When the (010) Al5PAsSb3 surface (space group #44) (8.4 Å thick layer) is calculated with SG4, the electron affinity χ is 4.16 eV. We ran r²SCAN+rVV10 on SrV3O8 (space group #12) and found that its magnetization M is 0.08 μB/atom.